Computed values

Ga2AlN3 (Cm), +0.75% equibiaxial strain in (001) by PBEsol => conduction-band effective mass 0.21 m0
ordered Al0.75In0.25N (I4/mmm), under uniaxial strain of +1.2% in the [001] direction by r²SCAN => conduction-band effective mass 0.35 m0
ordered Hf0.5Ti0.5O2 (I41md) by LDA => conduction-band effective mass 1.19 m0
Zr3Se2S4 (P-1), +0.5% equibiaxial strain in (001) by TASK (remark: doubtful) => conduction-band effective mass 0.67 m0
Li2TaAsO6 (R-3) by PBEsol => conduction-band effective mass 0.68 m0
BaGeO3 (R32) by PBE => conduction-band effective mass 0.39 m0
pyrochlore Y2Ge2O7 (Fd-3m), -1.2% uniaxial strain along [111] by PBE => conduction-band effective mass 0.32 m0
HfGeTi2O8 (Pmm2), -3% equibiaxial strain in (001) by rev-vdW-DF2 (remark: doubtful) => conduction-band effective mass 3.88 m0
ordered W0.5Mo0.5Se2, freestanding sheet by PBE => conduction-band effective mass 0.46 m0
La5LuO9 (R3) by PBEsol (remark: doubtful) => conduction-band effective mass 1.23 m0
Sn3S4Se2, freestanding sheet, uniaxial ΔL/L0 = -0.75% along the in-plane direction orthogonal to a shortest lattice vector by PBEsol => conduction-band effective mass 0.34 m0
MgSnO2 (P4mm) by PBE+D3(BJ) => conduction-band effective mass 0.51 m0